{"compound": "(100) SrMg2Sn2 surface", "space_group": "P4/nmm", "system": "thickness t = 9.5 Å", "method": "r2SCAN+rVV10", "surface energy γ [J m⁻²]": 0.74}
{"compound": "La6Sn3O2", "space_group": "I4/mmm", "system": "(101) surface, 9.5 Å film", "method": "SevenNet-0 (machine-learned potential)", "surface energy γ [J m⁻²]": 0.62}
{"compound": "(11-20) HfTi2C2 surface", "space_group": "R-3m", "system": "thickness t = 4.7 Å", "method": "SOGGA", "remark": "doubtful: it includes the strain energy of another functional's geometry", "surface energy γ [J m⁻²]": 3.12}
{"compound": "(001) HfZr2Rh3 surface", "space_group": "Immm", "system": "thickness t = 14.9 Å", "method": "SCAN+rVV10", "remark": "doubtful: it includes the strain energy of another functional's geometry", "surface energy γ [J m⁻²]": 1.85}